DFT results

substitutional C on the Ti site 1.0 Å below the Si-terminated C49-TiSi2(021) surface, axes a < c < b, C relaxes off the site by RPBE on rescaled rev-vdW-DF2 geometries (remark: the same calculation in rev-vdW-DF2 missed its lab check on pure metals; the real surface would probably be partly covered by its own adatoms; metastable, as a structure with a displaced host atom lies lower) => substitution energy of C for Ti (C referenced to gas-phase CH4 minus 2 H2, Ti to solid Ti) 4.89 eV, segregation energy E_seg with respect to the same type of site at a depth of 4.5 Å (negative if this site is favoured) -0.90 eV
Mo/Si-terminated tetragonal MoSi2(110) with one Mo atom at 2.3 Å depth replaced by W by BEEF-vdW on rescaled rev-vdW-DF2 geometries (remark: the same calculation in rev-vdW-DF2 missed its lab check on pure metals) => formation energy of substitutional W on the Mo site (referenced to the elemental solids) 0.47 eV, segregation energy E_seg with respect to the same type of site at a depth of 4.6 Å (negative if this site is favoured) 0.02 eV
substitutional Ti at a site 1.4 Å below the Mo(100) surface by rev-vdW-DF2 (remark: this method missed its lab check on pure metals) => formation energy of substitutional Ti on the Mo site (referenced to the elemental solids) -0.56 eV, segregation energy E_seg with respect to the same type of site at a depth of 4.6 Å (negative if this site is favoured) 0.00 eV
RuAl(110) slab with one F atom substituted at the Al site 2.1 Å below its Al/Ru-terminated surface by BEEF-vdW on rescaled rev-vdW-DF2 geometries (remark: the same calculation in rev-vdW-DF2 missed its lab check on pure metals) => substitutional formation energy E_f (μ_F from gaseous HF minus 1/2 H2, μ_Al from bulk solid Al) 5.54 eV, segregation energy E_seg with respect to the same type of site at a depth of 4.2 Å (negative if this site is favoured) -0.19 eV
Ni in place of one Si atom 0.3 Å below the Ni/Si-terminated NiSi(111) surface, lattice parameters b < a < c, Ni moves off the lattice site on relaxation by r2SCAN+rVV10 on rescaled rev-vdW-DF2 geometries (remark: the same calculation in rev-vdW-DF2 missed its lab check on pure metals) => energy change on replacing one Si with Ni (solid Si and ferromagnetic solid Ni reservoirs) 1.07 eV, segregation energy E_seg with respect to the same type of site at a depth of 4.9 Å (negative if this site is favoured) -0.51 eV
W-substituted θ-CuAl2(001) (Al-terminated, one Al → W, site depth 4.7 Å) by rev-vdW-DF2 (remark: this method missed its lab check on pure metals) => formation energy of substitutional W on the Al site (referenced to the elemental solids) 1.24 eV
B_Si defect 1.9 Å beneath the Co/Si-terminated (110) surface of CoSi2 by RPBE on rescaled rev-vdW-DF2 geometries (remark: the same calculation in rev-vdW-DF2 missed its lab check on pure metals) => ΔE for host + BH3(g) → host with B in place of one Si + 3/2 H2(g) + Si(s) 0.27 eV, segregation energy E_seg with respect to the same type of site at a depth of 3.8 Å (negative if this site is favoured) -0.25 eV
substitutional W at the Mo site 1.5 Å below the Si-terminated Mo3Si(110) surface by r2SCAN+rVV10 on rescaled rev-vdW-DF2 geometries (remark: the same calculation in rev-vdW-DF2 missed its lab check on pure metals) => formation energy of substitutional W on the Mo site (referenced to the elemental solids) 0.33 eV, segregation energy E_seg with respect to the same type of site at a depth of 4.1 Å (negative if this site is favoured) -0.04 eV
substitutional As at the Ni site 4.3 Å below the Al-terminated NiAl(100) surface by BEEF-vdW on rescaled rev-vdW-DF2 geometries (remark: the same calculation in rev-vdW-DF2 missed its lab check on pure metals; the clean slab may be magnetic) => substitution energy of As for Ni (As referenced to gas-phase AsH3 minus 3/2 H2, Ni to ferromagnetic bulk Ni) 2.07 eV
RhAl(110) slab with one Ta atom substituted at the Al site 2.2 Å below its Al/Rh-terminated surface by BEEF-vdW on rescaled rev-vdW-DF2 geometries (remark: the same calculation in rev-vdW-DF2 missed its lab check on pure metals) => formation energy of substitutional Ta on the Al site (referenced to the elemental solids) 1.12 eV, segregation energy E_seg with respect to the same type of site at a depth of 4.3 Å (negative if this site is favoured) -0.45 eV
substitutional Ta at a site 1.2 Å below the Cu(110) surface by RPBE on rescaled rev-vdW-DF2 geometries (remark: the same calculation in rev-vdW-DF2 missed its lab check on pure metals) => formation energy of substitutional Ta on the Cu site (referenced to the elemental solids) 1.14 eV, segregation energy E_seg with respect to the same type of site at a depth of 3.7 Å (negative if this site is favoured) -0.05 eV
B in place of one Ru atom 3.9 Å below the stepped Ru(10-15) surface by rev-vdW-DF2 (remark: this method missed its lab check on pure metals) => ΔE for host + BH3(g) → host with B in place of one Ru + 3/2 H2(g) + Ru(s) 0.89 eV
Si-terminated IrSi(011) surface with one Si atom at 4.5 Å depth replaced by Zn, crystal axes b, a, c in order of increasing length by BEEF-vdW on rescaled rev-vdW-DF2 geometries (remark: the same calculation in rev-vdW-DF2 missed its lab check on pure metals) => formation energy of substitutional Zn on the Si site (referenced to the elemental solids) 1.68 eV
oxygen replacing one silicon atom in the outermost layer of the (210) surface of TiSi terminated by silicon and titanium, axes b < c < a by rev-vdW-DF2 (remark: this method missed its lab check on pure metals) => O_Si defect formation energy with chemical potentials from gas-phase H2O minus H2 for O and the elemental solid for Si -0.36 eV, segregation energy E_seg with respect to the same type of site at a depth of 5.0 Å (negative if this site is favoured) -0.79 eV
O in place of one N atom in the top plane of the N-terminated ε-TaN(10-11) surface by rev-vdW-DF2 (remark: this method missed its lab check on pure metals) => substitution energy (O taken from gaseous H2O minus H2, N returned to gaseous NH3 minus 3/2 H2) -0.86 eV, segregation energy E_seg with respect to the same type of site at a depth of 4.8 Å (negative if this site is favoured) -1.39 eV
Sn incorporated at one Si lattice site lying 4.2 Å under the mixed Ru/Si termination of CsCl-type RuSi(110) by rev-vdW-DF2 (remark: this method missed its lab check on pure metals) => formation energy of substitutional Sn on the Si site (relative to bulk solid α-Sn and Si) 2.17 eV
Si substituting for one Rh atom 0.7 Å beneath the stepped Rh(211) surface by r2SCAN+rVV10 on rescaled rev-vdW-DF2 geometries (remark: the same calculation in rev-vdW-DF2 missed its lab check on pure metals; the slab may have a lower magnetic state) => formation energy of substitutional Si on the Rh site (referenced to the elemental solids) -2.25 eV, segregation energy E_seg with respect to the same type of site at a depth of 4.5 Å (negative if this site is favoured) -1.04 eV
silver replacing one aluminum atom in the outermost layer of the (111) surface of Al3Sc terminated by aluminum and scandium by BEEF-vdW on rescaled rev-vdW-DF2 geometries (remark: the same calculation in rev-vdW-DF2 missed its lab check on pure metals) => formation energy of substitutional Ag on the Al site (referenced to the elemental solids) 0.45 eV, segregation energy E_seg with respect to the same type of site at a depth of 4.9 Å (negative if this site is favoured) 0.00 eV
CoSi(100) slab with one Ru atom substituted at the Co site 4.3 Å below its Co/Si-terminated surface by BEEF-vdW on rescaled rev-vdW-DF2 geometries (remark: the same calculation in rev-vdW-DF2 missed its lab check on pure metals; the clean slab may be magnetic) => energy to replace one cobalt atom with ruthenium, using solid ruthenium and ferromagnetic solid cobalt as reservoirs 0.27 eV
O in place of one Si atom 3.0 Å below the Si-terminated NiSi2(111) surface, O relaxes off the site by RPBE on rescaled rev-vdW-DF2 geometries (remark: the same calculation in rev-vdW-DF2 missed its lab check on pure metals) => O_Si defect formation energy with chemical potentials from gas-phase H2O minus H2 for O and the elemental solid for Si 1.94 eV, segregation energy E_seg with respect to the same type of site at a depth of 4.6 Å (negative if this site is favoured) 0.00 eV
Ge substituting for one W atom at a depth of 5.1 Å in Si-terminated tetragonal WSi2(112) by RPBE on rescaled rev-vdW-DF2 geometries (remark: the same calculation in rev-vdW-DF2 missed its lab check on pure metals) => formation energy of substitutional Ge on the W site (referenced to the elemental solids) 3.94 eV
Si-terminated ZrSi2(021) surface with one Si atom at 5.3 Å depth replaced by Mo, axes c < a < b, Mo relaxes off the site by BEEF-vdW on rescaled rev-vdW-DF2 geometries (remark: the same calculation in rev-vdW-DF2 missed its lab check on pure metals) => formation energy of substitutional Mo on the Si site (referenced to the elemental solids) 2.65 eV
Al-terminated Al3Ta(110) surface with one Al atom at 4.0 Å depth replaced by S by rev-vdW-DF2 (remark: this method missed its lab check on pure metals) => S_Al defect formation energy with chemical potentials from gas-phase H2S minus H2 for S and the elemental solid for Al 1.20 eV
Cu in place of one Al atom 5.5 Å below the Al-terminated γ-TiAl(110) surface, indices of the four-atom cell by r2SCAN+rVV10 on rescaled rev-vdW-DF2 geometries (remark: the same calculation in rev-vdW-DF2 missed its lab check on pure metals; the slab may have a lower magnetic state) => formation energy of substitutional Cu on the Al site (referenced to the elemental solids) 0.86 eV